With r²SCAN molecular dynamics, we obtain for one impact of a neutral 5 eV H atom on rearranged form of bare β-Si3N4(0001) (incident along the normal, on a line that passes 1.78 Å from N 0.8 Å below the top and 0.46 Å from Si 1.9 Å below the top, slab at 0 K, depths below the host's highest atom, negative above it) (remark: one trajectory, not a mean) a kinetic energy of the projectile (at 12.6 fs) of 4.05 eV, a kinetic energy of the projectile (at 14.8 fs) of 4.46 eV, a kinetic energy of the projectile (at 16.9 fs) of 4.59 eV, a kinetic energy of the projectile (at 19 fs) of 4.58 eV, a kinetic energy of the projectile (at 23.3 fs) of 4.55 eV and a kinetic energy of the projectile (at 25.4 fs) of 4.54 eV.